Ba2PbBr3I3 in P3 by PBEsol => energy difference ΔE with respect to the P-62m ordered configuration -2.840 meV atom⁻¹